Task: estimate the r2SCAN+rVV10//rev-vdW-DF2 result for Co/Si-terminated CoSi2(110): SiI2OC(CH3)(CHC(CH3)(O))* -> SiIOC(CH3)(CHC(CH3)(O))* + I* (remark: not checked against measurements).
Answer: ΔE of reaction with adsorbates at infinite separation -0.48 eV